Calculated properties

SrMn2NAs (Cmcm), on the lattice of CaMn2NAs
functional: SevenNet-l3i5 (machine-learned potential)
lowest zone-centre optic mode frequency (negative when imaginary): 70.25 cm⁻¹

ZrAlSe (P4/nmm), lattice parameters set to ZrGaSe values
functional: SevenNet-0 (machine-learned potential)
lowest zone-centre optic mode frequency (negative when imaginary): 77.57 cm⁻¹

Ba4SiGeO4Se4 (Pm)
functional: MACE-MPA-0 (machine-learned potential)
lowest zone-centre optic mode frequency (negative when imaginary): 38.55 cm⁻¹

NiS6F2 (C2/m)
functional: optB88-vdW
lowest zone-centre optic mode frequency (negative when imaginary): 60.39 cm⁻¹

Ga2GeTe4 (C2/m)
functional: MACE-MPA-0 (machine-learned potential)
lowest zone-centre optic mode frequency (negative when imaginary): 22.22 cm⁻¹

MgHgS2 (Pmc21)
functional: r2SCAN
lowest zone-centre optic mode frequency (negative when imaginary): 24.08 cm⁻¹
average lattice thermal conductivity at 300 K: 1.895 W/m-K
orientation-averaged phonon thermal conductivity at 300 K for isotopically pure material: 1.923 W/m-K

B1 lead monosulfide, strained +3% in shear between [110] and [001]
functional: rev-vdW-DF2
lowest zone-centre optic mode frequency (negative when imaginary): 36.33 cm⁻¹

Pb3SnSTe3 (R3m), -1% uniaxial strain along [0001]
functional: PBEsol
lowest zone-centre optic mode frequency (negative when imaginary): 35.01 cm⁻¹

anti-ReO3 tricopper nitride, uniaxial [111] strain of +3%, laterally clamped
functional: PBEsol
lowest zone-centre optic mode frequency (negative when imaginary): 81.09 cm⁻¹

alpha-plumbic oxide, uniaxial strain ∥ [100]: -1%
functional: PET-OMAD-S+D3(BJ) (machine-learned potential)
lowest zone-centre optic mode frequency (negative when imaginary): 67.73 cm⁻¹

In4C3 (R-3m)
functional: PBEsol
lowest zone-centre optic mode frequency (negative when imaginary): 62.55 cm⁻¹

Cs3SO4F (P-43m)
functional: PBEsol+D4
lowest zone-centre optic mode frequency (negative when imaginary): -27.28 cm⁻¹
⟨ε∞⟩: 2.503
long-wavelength index of refraction (isotropic average): 1.582
birefringence n∥ − n⊥ relative to the optic axis: 0.000